Computed values

1. ordered Hf0.5Zr0.5Bi2 [P2/m, no. 10]: r2SCAN+rVV10 total DOS at the Fermi energy calculated with SOC 0.38 per eV per atom
2. LaCuPb [P6_3/mmc, no. 194]: r2SCAN total DOS at the Fermi energy calculated with SOC 0.19 per eV per atom